Computed values

perovskite CaTiO3 with 1 La for Ca and 1 Li for Ca in 8 formula units (lowest arrangement found, stress-free, space group Pm, pseudocubic axes a ≤ b ≤ c) was studied in DFT (LDA) (remark: not checked against measurements; the perovskite cell's tilts and polarity may come from its cation order), where its mean bond angle at the anions that join octahedra equals 153.0 degrees and its largest deviation of a cell angle from 90° equals 1.2 degrees.